DFT results

compound	symmetry	case	functional	remark	formation energy [eV]
cubic PbSiO3	Pm-3m, cubic	neutral Si_{Pb}, 40-atom simulation cell, with respect to the elemental phases	LAK	doubtful: it includes the strain energy of another functional's geometry	2.83
trigonal Mo7TiN8	P3m1, trigonal	neutral V_{N} (site 2 of 4), 32-atom simulation cell, with respect to the elemental phases	DFT-PBEsol	-	2.24
monoclinic Al4BAs5	Cm, monoclinic	neutral V_{Al} (site 4 of 4), 30-atom simulation cell, with respect to the elemental phases	DFT-r2SCAN	-	4.16
eta-Hf3N2	R-3m, rhombohedral	neutral C_{i}, 35-atom simulation cell, N-rich chemical potentials	DFT-r2SCAN	doubtful: it includes the strain energy of another functional's geometry	-1.43